amorphous InGaZnO₄ with a low mass density of 4.75 g cm⁻³, O atom (neighbours Ga at 1.81 Å (which has 4 O), In at 2.04 Å (4 O), Zn at 2.40 Å (5 O); 3.43 Å from the defect) at an O vacancy (charge 0; the missing O was bonded to 1 In and 2 Zn; nearest metals In at 2.0 Å, Zn at 2.2 Å, Zn at 2.6 Å, Ga at 3.1 Å and Ga at 3.3 Å), broadening = 1 eV, energy calibrated to expt. ZnO peak | r²SCAN with half a core hole (remark: not checked against measurements; a learned potential made the glass; includes a lasting rearrangement of the glass) | peak cross-section of the O K-edge absorption (1st of 2 peaks): 0.61 Mb | peak cross-section of the O K-edge absorption (2nd of 2 peaks): 1.06 Mb